Simulation summary

* RhCoAl2 (space group P4/mmm, No. 123), ordered, space group P4/mmm, 67% unlike pairs: GGA-PBEsol electronic DOS in a window of about ±0.4 eV centered on the Fermi energy 0.394 states/eV per atom, near-EF spin polarization 4.69 %, largest local spin magnetic moment μ_spin 0.182 Bohr magnetons, energy relative to the ordered Fm-3m structure -2.283 meV atom⁻¹
* Mn3Si4 (space group I4/mmm), spins alternating (110) planes: GGA-PBEsol electronic DOS in a window of about ±0.4 eV centered on the Fermi energy 0.637 states/eV per atom, total energy relative to the ferromagnetically initialized calculation -0.21 meV per Mn atom
* PbAs (space group C2/m, No. 12): r²SCAN-L electronic DOS in a window of about ±0.4 eV centered on the Fermi energy 0.206 states/eV per atom
* Sc2V3Fe (space group P6_3/mmc, No. 194): GGA-PBEsol electronic DOS in a window of about ±0.4 eV centered on the Fermi energy 1.550 states/eV per atom
* W2MoReSe8 (space group Imm2, No. 44), (010)-plane biaxial strain: +3%, cell clamped out of plane: GFN1-xTB (tight binding) (remark: doubtful: it relaxed to a cell whose proportions differ from the given one's by over 8%) electronic DOS in a window of about ±0.4 eV centered on the Fermi energy 0.248 states/eV per atom, total energy per atom referenced to zero strain 15.28 meV atom⁻¹, half-trace of the in-plane stress tensor (compression negative) 4.272 GPa
* silver oxide (Ag2O) (space group Pnma, No. 62): GGA-PBEsol electronic DOS in a window of about ±0.4 eV centered on the Fermi energy 0.252 states/eV per atom
* Ga8C4S2TeSe (space group Imm2, No. 44): HISS electronic DOS in a window of about ±0.4 eV centered on the Fermi energy 0.193 states/eV per atom
* CoNi3Si4 (space group Pmc2_1, No. 26), biaxial ε∥ = -1.5%, (001) plane: LDA electronic DOS in a window of about ±0.4 eV centered on the Fermi energy 0.282 states/eV per atom
* Bi2Al3P3S3 (space group Pmm2, No. 25), lattice parameters set to In2Al3P3S3 values: GGA-PBEsol electronic DOS in a window of about ±0.4 eV centered on the Fermi energy 0.194 states/eV per atom
* NpAlGa (space group P6/mmm, No. 191), biaxial ε∥ = +3.6%, (0001) plane: GGA-PBEsol electronic DOS in a window of about ±0.4 eV centered on the Fermi energy 1.541 states/eV per atom, near-EF spin polarization 40.16 %, largest local spin magnetic moment μ_spin 3.295 Bohr magnetons, total energy per atom referenced to zero strain 24.33 meV atom⁻¹, half-trace of the in-plane stress tensor (compression negative) 5.874 GPa
* Mo2Re2S7Se (space group P3m1), at 1.5 GPa: HSE12s+SOC electronic DOS in a window of about ±0.4 eV centered on the Fermi energy 0.306 states/eV per atom
* Hf2MnAu9 (space group P4/mmm, No. 123): optPBE-vdW electronic DOS in a window of about ±0.4 eV centered on the Fermi energy 0.860 states/eV per atom, near-EF spin polarization -17.66 %, largest local spin magnetic moment μ_spin 4.126 Bohr magnetons